Calculations on Cu(cyclo[CCHCHCHCH])(P(CH3)3) adsorbed on Al-terminated θ-CuAl2(001) with rev-vdW-DF2 (remark: some starts fell apart, so it may be short-lived) yield a shortest bond from adsorbate Cu to surface Cu of 2.47 Å, a shortest bond from adsorbate Cu to surface Al of 2.49 Å, a shortest bond from adsorbate C to surface Al of 2.11 Å, a Cu-P bond length within the adsorbate of 2.23 Å, a C-P bond length within the adsorbate of 1.83 Å and a Cu-C bond length within the adsorbate of 2.10 Å.